Calculated properties

Task: estimate the HSE result for a slab cut parallel to the (010) plane of Pd6AuZn2 (~11 Å thick ({001} of the parent tetragonal lattice), outermost Pd replaced by Ni) (remark: doubtful).
Answer: E_vac − E_F 4.07 eV

Task: estimate the GGA-PBEsol result for a slab cut parallel to the (110) plane of GdHg (~13 Å thick, outermost Gd replaced by Mn).
Answer: E_vac − E_F 3.92 eV

Q: What does MACE-MPA-0 (machine-learned potential) give for monoclinic Mn2CoIrNi5 [Cm, #8]?
A: The volume is 11.8 A^3/atom.

Q: What does optB88-vdW give for V_Bi^0 in rhombohedral Cs5CuBi2 [R-3m, #166] (32 atoms/cell) (remark: doubtful)?
A: The M_tot per cell is 0.097 Bohr magnetons and the largest local spin magnetic moment μ_spin is 0.009 Bohr magnetons.

Q: What does WC give for monoclinic TlHF2 [C2/m, #12]?
A: The average electron effective mass is 0.60 m_e.

Task: estimate the DFT-LDA result for a (100)-oriented tetragonal CoNi2Cu surface [I4/mmm, #139] (d_slab = 3.5 Å).
Answer: net magnetization 0.72 Bohr magnetons per atom

Q: What does PET-MAD-S 1.6+D3(BJ) (machine-learned potential) give for a two-dimensional structure of monoclinic MgAu2F8 [C2/m, #12] (1L)?
A: The heat of formation is -1.82 eV atom⁻¹.

Task: estimate the HSE result for a (10-10)-oriented hexagonal Y6RuSb2 surface [P-62m, #189] (d_slab = 14.1 Å) (remark: doubtful: it includes the strain energy of another functional's geometry).
Answer: surface formation energy 0.79 J/m2